Computed values

Cd6TeS3Se2 in #8, +0.5% biaxial strain in the (001) plane
functional: GGA-PBE
calculated bandgap: 0.46 eV

Ge2SSe, 2D form, +0.5% biaxial strain in its plane
functional: HSE
calculated bandgap: 1.56 eV

SnSi2O6 in C2, at 4 GPa
functional: LDA
calculated bandgap: 3.36 eV

sodium magnesium antimonide (NaMgSb) in #129
functional: PBE0@PBE
calculated bandgap: 2.25 eV

hafnium zirconium oxide (HfZr3O8) in #12
functional: PBE0@PBE
calculated bandgap: 6.40 eV

gallium bromide (Ga4Br7) in #166, +1.5% biaxial strain in the (0001) plane
functional: HSE06@PBE
calculated bandgap: 2.80 eV

cesium sodium bismuth iodide (Cs2NaBiI6) in #225, +1.5% biaxial strain in the (111) plane, other dimensions held
functional: r²SCAN
calculated bandgap: 2.52 eV

indium gallium aluminum arsenide (In2GaAlAs4) in #160, on the lattice of In2GaAlP4
functional: LDA
calculated bandgap: 0.27 eV